Calculated properties

According to r²SCAN, zinc-blende MgTe has an electron effective mass of 0.19 m_e.